Task: estimate the r²SCAN result for a fluorine–cadmium defect pair (Fᵢ–Cd_Ga) in GaN (charge -1, C1 but nearly Cs symmetry).
Answer: ⟨d(F–Ga)⟩ over 2 Ga neighbors of the defect F 2.022 angstrom and net integrated spin magnetization 1 Bohr magnetons